First-principles data

compound; space group; functional; enthalpy of formation [eV/atom]
ordered Mg₀.₅Hg₀.₅Te; I4̄2d; HSE06+D3; -0.6
Co4 O13 Sr6; Cmmm; r²SCAN; -2.2
Ge1 Pd1 Sb1; Pbca; r²SCAN; -0.3
Mg8Au6Al; Pm-3m; r²SCAN; -0.5